First-principles data

According to PET-OMat-S (machine-learned potential), Cr4Sn [I4/m] has a shear modulus (VRH average) of 73.53 GPa, an aggregate Young's modulus Y (VRH) of 196.7 GPa, a C11 of 289.0 GPa, a C12 of 157.5 GPa, a C13 of 150.2 GPa and a C33 of 318.6 GPa. According to DFT (PBEsol), Co1 H5 Sr2 [I4mm] (on the lattice of Sr2IrH5) has a shear modulus (VRH average) of 25.70 GPa, an aggregate Young's modulus Y (VRH) of 61.10 GPa, a C11 of 64.46 GPa, a C12 of 26.04 GPa and a C13 of 8.71 GPa. At the Stillinger-Weber (force field) level, Hg1 S1 Se3 Zn3 [Pm] shows a shear modulus (VRH average) of 28.41 GPa, an aggregate Young's modulus Y (VRH) of 75.18 GPa, a VRH Poisson's ratio of 0.323, a longitudinal sound speed in the polycrystalline material of 4.280 km/s, a polycrystalline transverse sound velocity of 2.187 km/s and a Debye temperature from elastic constants of 255.5 K. According to MACE-MPA-0 (machine-learned potential), Nb2 O7 Sc2 [Fd3̄m] has a shear modulus (VRH average) of 66.64 GPa, an aggregate Young's modulus Y (VRH) of 179.2 GPa, a C11 of 369.9 GPa, a C12 of 103.2 GPa, a C44 of 40.22 GPa and a VRH Poisson's ratio of 0.345. At the PET-OMAD-S (machine-learned potential) level, O6 Pt1 Sn1 Sr2 [Fm3̄m] shows a shear modulus (VRH average) of 86.11 GPa, an aggregate Young's modulus Y (VRH) of 219.4 GPa, a C11 of 340.4 GPa, a C12 of 72.21 GPa, a C44 of 63.52 GPa and a VRH Poisson's ratio of 0.274. At the MACE-MPA-0 (machine-learned potential) level, Cs4TaV3N8 [P-4m2] shows a shear modulus (VRH average) of 30.66 GPa, an aggregate Young's modulus Y (VRH) of 83.96 GPa, a VRH Poisson's ratio of 0.369, a longitudinal sound speed in the polycrystalline material of 5.304 km/s, a polycrystalline transverse sound velocity of 2.416 km/s and a Debye temperature from elastic constants of 302.2 K. At the SevenNet-l3i5 (machine-learned potential) level, Ag3 Cu2 Y6 Zn1 [I4mm] shows a shear modulus (VRH average) of 19.72 GPa, an aggregate Young's modulus Y (VRH) of 53.75 GPa, a C11 of 97.30 GPa, a C12 of 41.84 GPa, a C13 of 54.24 GPa and a C33 of 91.16 GPa. At the SevenNet-0 (machine-learned potential) level, N4 Sc2 Zr3 [P3̄m1] shows a shear modulus (VRH average) of 67.41 GPa, an aggregate Young's modulus Y (VRH) of 178.6 GPa, a C11 of 277.3 GPa, a C12 of 117.1 GPa, a C13 of 120.0 GPa and a C33 of 261.2 GPa. At the MACE-MPA-0 (machine-learned potential) level, NbC [Fm-3m] (on the lattice of HfC) shows a shear modulus (VRH average) of 131.0 GPa, an aggregate Young's modulus Y (VRH) of 320.8 GPa, a C11 of 378.9 GPa, a C12 of 101.5 GPa, a C44 of 126.1 GPa and a VRH Poisson's ratio of 0.224. In experiments on unstrained NbC (Fm-3m), the shear modulus is 182 GPa, the Young's modulus is 580 GPa and the Poisson's ratio is 0.227. In experiments on unstrained NbC (rock salt, Fm-3m), the C11 is 620 GPa (single crystal), the C12 is 200 GPa (single crystal) and the C44 is 150 GPa (single crystal). According to SevenNet-l3i5 (machine-learned potential), Cr1 Fe2 Ni9 [P4/mmm] has a shear modulus (VRH average) of 80.06 GPa, an aggregate Young's modulus Y (VRH) of 211.5 GPa, a C11 of 264.7 GPa, a C12 of 163.2 GPa, a C13 of 162.2 GPa and a C33 of 264.5 GPa. According to SG4, Ga2 O1 Ti6 [Fm3̄m] has a shear modulus (VRH average) of 59.75 GPa, an aggregate Young's modulus Y (VRH) of 157.9 GPa, a C11 of 184.9 GPa, a C12 of 128.2 GPa, a C44 of 97.93 GPa and a VRH Poisson's ratio of 0.321. At the PET-MAD-S 1.6+D3(BJ) (machine-learned potential) level, PN2Cl5 [P1] shows a shear modulus (VRH average) of 2.81 GPa, an aggregate Young's modulus Y (VRH) of 7.29 GPa and a VRH Poisson's ratio of 0.297. At the PET-OMat-S (machine-learned potential) level, CuAlS₂ (copper aluminum disulfide) [P4₂/m] (on the lattice of CuAlSe2) shows a shear modulus (VRH average) of 6.72 GPa, an aggregate Young's modulus Y (VRH) of 13.93 GPa, a C11 of 10.95 GPa, a C12 of -3.03 GPa, a C13 of -2.46 GPa and a C33 of 54.48 GPa. According to MACE-MPA-0 (machine-learned potential), Cu4 Fe3 [R3] has a shear modulus (VRH average) of 47.33 GPa, an aggregate Young's modulus Y (VRH) of 127.1 GPa, a C11 of 227.5 GPa, a C12 of 101.0 GPa, a C13 of 78.43 GPa and a C33 of 241.7 GPa. According to Stillinger-Weber (force field), Cd2HgS3 [Cc] has a shear modulus (VRH average) of 35.18 GPa, an aggregate Young's modulus Y (VRH) of 89.07 GPa, a VRH Poisson's ratio of 0.266, a longitudinal sound speed in the polycrystalline material of 4.365 km/s, a polycrystalline transverse sound velocity of 2.465 km/s and a Debye temperature from elastic constants of 279.4 K. According to r2SCAN+D3(BJ), Al1 In1 Si2 Te6 [P312] has a shear modulus (VRH average) of 16.91 GPa, an aggregate Young's modulus Y (VRH) of 42.26 GPa, a C11 of 92.81 GPa, a C12 of 27.96 GPa and a C13 of 7.87 GPa.